formula & space group & system & method & remark & result \\
\hline
MnFeSn & Pnma & biaxially strained by -2.4% in the (001) plane & r²SCAN & - & net magnetization 1.87 μB/atom \\
Ca$_4$Bi$_2$O & I4/mmm & biaxially strained by +1.5% in the (100) plane & PBEsol & - & electron band mass 0.20 m0 \\
CoPdHf$_3$Si$_4$ & Cm & - & HSE06 & - & theoretical E$_g$ 0.00 eV \\
Cu$_4$InSn$_2$Sb & Pmm2 & - & r²SCAN & - & average volume per atom 18.2 Å³/atom \\
Sc3Si & Pm-3m & - & PBEsol & - & D(E) averaged from about 0.4 eV below to about 0.4 eV above E$_F$ 1.350 states/eV per atom \\
Mg$_4$Nb$_2$O$_9$ & P3 & - & PBEsol & - & theoretical E$_g$ 2.21 eV \\
RuFe$_3$Ga$_4$ & P4/mmm & - & PBEsol & - & D(E) averaged from about 0.2 eV below to about 0.2 eV above E$_F$ 1.017 states/eV per atom; DOS spin polarization near E$_F$ -60.65 %; Hill shear modulus 92.61 GPa; modulus of elasticity (Hill average) 240.6 GPa; C$_{11}$ 270.8 GPa; C$_{12}$ 150.0 GPa \\
Pb$_2$CdSnTe$_4$ & Imma & Imma site ordering, fraction of unlike pairs = 62% & r²SCAN & doubtful & D(E) averaged from about 0.4 eV below to about 0.4 eV above E$_F$ 0.074 states/eV per atom \\
Sn$_4$HfZr$_3$S$_{12}$ & Pm & - & PBEsol & - & ΔE$_f$ -1.16 eV atom⁻¹ \\
TaNbPd$_4$ & Cmmm & biaxially strained by -1% in the (001) plane & HSEsol & - & theoretical E$_g$ 0.00 eV \\
Cd3Hg2ZnSe6 & P3m1 & - & Stillinger-Weber (force field) & - & C$_{44}$ 22.14 GPa; ν (Hill average) 0.297; longitudinal sound velocity v$_l$ (polycrystalline) 3.695 km/s; transverse wave speed c$_T$ in a polycrystalline solid 1.987 km/s; elastic-constant Debye temperature T$_D$ 220.4 K \\
Ca$_2$HfS$_4$ & Pbam & - & PBEsol & - & electron band mass 0.51 m0 \\
CoPd$_2$Ni$_9$ & I4/mmm & I4/mmm site ordering, fraction of unlike pairs = 67% & EAM (force field) & - & Hill shear modulus 68.71 GPa; modulus of elasticity (Hill average) 181.6 GPa; largest normal-mode wavenumber at the simulation cell's Brillouin-zone center 304.1 1/cm; relative energy E$_{rel}$ (reference: P4/mmm ordering) 4.316 meV atom⁻¹; ν (Hill average) 0.321; longitudinal sound velocity v$_l$ (polycrystalline) 5.245 km/s \\
RuCo$_3$Ni & R3m & - & r²SCAN & - & net magnetization 1.27 μB/atom \\
InSbS$_3$Se & P1 & - & PET-OMat-S (machine-learned potential) & - & K$_0$ 10 GPa \\
In$_2$Ga$_2$SeTe$_3$ & R3m & - & SevenNet-l3i5 (machine-learned potential) & without LO-TO splitting & top zone-centre optical mode 127 1/cm \\